A neutral Cu antisite on the Si site (site 1 of 4) in La₂NiCuSi₄ [Amm2, orthorhombic] (32-atom supercell, referenced to the pure elements) was studied in GGA-PBEsol, where its defect formation energy equals 1.26 eV.